## Pb3SnS4 in C2/m, (010) surface, 8.3 Å film
HSE results
E_vac − E_CBM: 3.1 eV

## MgAu2F8 in C2/m, No. 12, atomically thin sheet, 2 ML
r2SCAN+D3(BJ) results
E_vac − E_CBM: 6.1 eV

## ScInSnF6 in P3, No. 143, atomically thin sheet, 2 ML
HSE12s results
remark: doubtful
E_vac − E_CBM: 4.9 eV

## Ti2Pt3Se10 in C2/m, No. 12, atomically thin sheet, 1 monolayer
r2SCAN+D3(BJ) results
E_vac − E_CBM: 5.0 eV

## Ag2Zn2TeO6 (010) in C2/m, No. 12, film thickness 9.2 Å
LDA results
E_vac − E_CBM: 4.7 eV

## MgSnSi2O6 in C2/c, (001) surface, 5.1 Å film
HSE results
E_vac − E_CBM: 2.0 eV

## HfSn2S3Se3, neutral Sn on the S site (Sn_{S}) (next to 3 Sn) in a sheet, supercell size: 27 atoms
rVV10 results
remark: doubtful
E_vac − E_CBM: 5.4 eV

## In2AlSb3 (010) in Imm2, No. 44, film thickness 20.3 Å
LDA results
E_vac − E_CBM: 4.3 eV

## CuZrF6 in C2/m, (001) surface, 4.1 Å film
GGA-PBEsol results
E_vac − E_CBM: 8.1 eV

## Hf2ZrS2Se4 in C2/m, No. 12, atomically thin sheet, 2 ML
vdW-DF-C09 results
E_vac − E_CBM: 5.1 eV

## vacancy-ordered double perovskite rubidium hexaiodopalladate (111), film thickness 19.1 Å
HSE results
E_vac − E_CBM: 5.3 eV

## Ga2SeS in R3m, No. 160, atomically thin sheet, 2 ML
rev-vdW-DF2 results
remark: doubtful
E_vac − E_CBM: 4.1 eV